Simulation summary

BEEF-vdW on rescaled rev-vdW-DF2 geometries gives Ta in place of one Co atom 1.9 Å below the Co/Si-terminated CoSi2(110) surface (Ta relaxes off the site) (remark: the same calculation in rev-vdW-DF2 missed its lab check on pure metals; metastable, as the impurity lies lower away from the site; reference state: metastable, as the impurity lies lower away from the site) an E_seg (vs. equivalent site 3.8 Å deep, negative when this site is preferred) of -0.48 eV.